Simulation summary

crystal	system	theory	remark	core-level Hf 4f7/2 binding energy (from the vacuum level of the adsorbate-free surface, calibrated to one measured line) [eV]
hydroxylated monoclinic HfO2(-111), with 2.3 terminal OH and 2.3 bridging OH per nm²	surface Hf atom (bonded to 6 O, and to N of the adsorbate; 1.8 Å below the adsorbate-free surface's top heavy atom) beside the adsorbed product of the step O-Sn(NMe2)3* + H2O → O-Sn(NMe2)2(OH)* + HNMe2 (earlier: Sn(NMe2)4 binds at O-H and loses NMe2 as HNMe2), coverage 0.76 per nm²	r2SCAN ΔSCF on r2SCAN+rVV10 geometries	its lab check passed, but had no case like this; its calibration, in a metal, may not carry over; the product may have lower forms; less sure for a transition metal in a compound	21.41